Simulation summary

Q: What does DFT (r2SCAN) give for Ba2VO4 (I4/mmm) (+1% biaxial strain in the (100) plane)?
A: The volume is 15.4 Å³/atom.

Q: What does r2SCAN+D3(BJ) give for HfSeTe (P3m1)?
A: The volume is 28.0 Å³/atom.